Task: estimate the r²SCAN result for the (111) AuCu3-type YSn3 surface (space group Pm-3m) (YSn3 termination above YSn3).
Answer: surface energy per unit area 0.4 J/m^2

Task: estimate the r²SCAN result for the (103) ErMn2Si2 surface (space group I4/mmm) (Mn termination above Si).
Answer: surface energy per unit area 1.6 J/m^2

Task: estimate the r²SCAN result for the (010) surface of SrNb2O6 (space group C2/m) (ending in SrNb2O6 over SrNb2O6).
Answer: surface energy per unit area 0.9 J/m^2

Q: What does r²SCAN give for the (100) surface of MgTaCoIr (space group F-43m) (ending in half a plane of MgTa over CoIr)?
A: The surface energy per unit area is 3.1 J/m^2.

Task: estimate the r2SCAN+rVV10 result for the (100) Ba3GaSb3 surface (space group Pnma) (3 Ba (out of Ba3Sb3) termination above 3 Sb (out of Ba3Sb3), 2 Ga, Ba3Sb3, Ba3Sb3, 2 Ga, Ba3Sb3, Ba3Sb3 and 2 Ga).
Answer: surface energy per unit area 0.6 J/m^2

Q: What does r²SCAN give for the (001) surface of Nb2NiP (space group P21/m) (ending in Nb over P)?
A: The surface energy per unit area is 2.7 J/m^2.

Q: What does r²SCAN give for the (001) surface of LaNiGe2 (space group Cmcm) (ending in LaNiGe2 over LaNiGe2)?
A: The surface energy per unit area is 1.1 J/m^2.

Task: estimate the r²SCAN result for the (001) Pt2NiGe surface (space group Fmmm) (a half layer of Pt termination above Ge).
Answer: surface energy per unit area 1.9 J/m^2

Task: estimate the r²SCAN result for the (10-10) manganous ferrocyanide surface (space group P-31m) (2 N termination above Mn).
Answer: surface energy per unit area 0.3 J/m^2

Q: What does r²SCAN give for the (010) BaRh2Si9 surface (space group C2/c) (a half layer of Si termination above Ba)?
A: The surface energy per unit area is 1.2 J/m^2.

Q: What does r²SCAN give for the (100) PrCo2In surface (space group Pmma) (a half layer of Co termination above PrCoIn)?
A: The surface energy per unit area is 1.3 J/m^2.

Q: What does r²SCAN give for the (100) Mg3MnNi2 surface (space group Fd-3m) (a half layer of Mn termination above 2 Ni)?
A: The surface energy per unit area is 1.4 J/m^2.

Q: What does r²SCAN give for the (100) Nb2VSe4 surface (space group C2/m) (a half layer of V termination above Se)?
A: The surface energy per unit area is 0.9 J/m^2.

Q: What does r²SCAN give for the (101) YFe2B2 surface (space group I4/mmm) (B termination above Fe)?
A: The surface energy per unit area is 2.4 J/m^2.

Task: estimate the r²SCAN result for the (20-1) La3ONSe2 surface (space group C2/m) (O termination above La).
Answer: surface energy per unit area 0.5 J/m^2

Task: estimate the r²SCAN result for the (10-12) YbCuSi surface (space group P6_3/mmc) (CuSi termination above 2 Yb).
Answer: surface energy per unit area 1.1 J/m^2

Task: estimate the r²SCAN result for the (001) SrHg2 surface (space group Imma) (2 Hg termination above Sr).
Answer: surface energy per unit area 0.7 J/m^2

Q: What does r²SCAN give for the (100) HoPt2Si surface (space group Pnma) (Ho termination above Si)?
A: The surface energy per unit area is 1.6 J/m^2.

Task: estimate the r2SCAN+U result for the (100) surface of double perovskite Ba2NiMoO6 (space group Fm-3m) (ending in half a plane of Ba over O).
Answer: surface energy per unit area 1.2 J/m^2

Q: What does r2SCAN+rVV10 give for the (110) surface of delta-GeS2 (space group I41/acd) (ending in half a plane of S over GeS)?
A: The surface energy per unit area is 0.7 J/m^2.

Task: estimate the r²SCAN result for the (20-1) surface of La2CrO6 (space group C2/c) (ending in 2 O over O).
Answer: surface energy per unit area 0.6 J/m^2

Q: What does r2SCAN+U give for the (011) magnesium ferrite surface (space group Imma) (a half layer of Mg termination above Fe)?
A: The surface energy per unit area is 1.9 J/m^2.

Q: What does r²SCAN give for the (100) CoGa4 surface (space group Im-3m) (a half layer of Ga termination above Co)?
A: The surface energy per unit area is 1.1 J/m^2.

Task: estimate the r²SCAN result for the (10-12) Ca3Mg2Cu2As4 surface (space group P-3m1) (a half layer of Ca termination above Cu).
Answer: surface energy per unit area 0.8 J/m^2

Q: What does r²SCAN give for the (001) Zr4CO surface (space group P2/m) (a half layer of O termination above Zr)?
A: The surface energy per unit area is 1.5 J/m^2.

Q: What does r²SCAN give for the (001) surface of LaZn2Al2 (space group I4/mmm) (ending in half a plane of La over Zn)?
A: The surface energy per unit area is 1.6 J/m^2.

Q: What does r²SCAN give for the (10-11) surface of Nb10Si7 (space group P-31m) (ending in Nb over Si)?
A: The surface energy per unit area is 2.2 J/m^2.

Task: estimate the r2SCAN+rVV10 result for the (001) Ga2SnTe surface (space group I-42d) (a half layer of Ga termination above SnTe).
Answer: surface energy per unit area 0.8 J/m^2

Task: estimate the r²SCAN result for the (0001) CaSnTeO6 surface (space group P-31c) (a half layer of Ca termination above 3 O).
Answer: surface energy per unit area 0.9 J/m^2

Q: What does r²SCAN give for the (111) Mn3InC surface (space group Pm-3m) (a half layer of C termination above Mn3In)?
A: The surface energy per unit area is 1.6 J/m^2.

Q: What does r²SCAN give for the (11-2) HfTeO5 surface (space group C2/c) (2 O termination above O)?
A: The surface energy per unit area is 1.0 J/m^2.

Q: What does r²SCAN give for the (100) surface of Pd5Ga3 (space group Pbam) (ending in Pd over Ga)?
A: The surface energy per unit area is 1.3 J/m^2.